DFT results

Task: estimate the DFT (r2SCAN) result for Mn2WB4 (Immm).
Answer: mean phonon frequency (W) 157 cm-1, mean phonon frequency (Mn) 257 cm-1 and mean phonon frequency (B) 604 cm-1

Task: estimate the r²SCAN and r²SCAN+rVV10 result for Th3P4-type Th3Sb4.
Answer: static permittivity 36.0

Q: What does DFT (r2SCAN) give for Cu3MnSe4 (P-43m)?
A: The rms displacement along one axis at 298 K (Cu) is 0.129 Å, the rms displacement along one axis at 298 K (Mn) is 0.103 Å and the rms displacement along one axis at 298 K (Se) is 0.114 Å.

Task: estimate the DFT (r2SCAN) result for Sr3Ga3Ge2NbO14 (P321).
Answer: largest longitudinal e 0.36 C/m², largest longitudinal d 4.5 pC/N, largest shear d 9.1 pC/N, size of hydrostatic d 0.0 pC/N, largest longitudinal g 41.5 mV m/N and largest thickness coupling k2 0.8 %